Computed values

| formula | symmetry | case | method | remark | result |
|---|---|---|---|---|---|
| monoclinic Nb2PbSrO8 | C2/m, monoclinic | - | HSE12s | - | conduction-band effective mass 2.56 m0 |
| tetragonal GaAgSr2 | P4/mmm, tetragonal | - | PBEsol | - | bulk elastic modulus 33 GPa |
| Sr2IBr3 | P-4m2 | - | PBEsol | - | directional harmonic mean hole mass ⟨1/m_h*⟩⁻¹ 0.747 m0; Voigt–Reuss–Hill shear modulus 7.16 GPa; Hill Young's modulus E_H 19.88 GPa; elastic constant C11 41.34 GPa; elastic constant C12 32.59 GPa |
| tetragonal NbLaBa2O6 | I4/m, tetragonal | [100] axis strained uniaxially by +0.8% | r2SCAN | without LO-TO splitting | highest Γ-point phonon frequency 767 cm⁻¹ |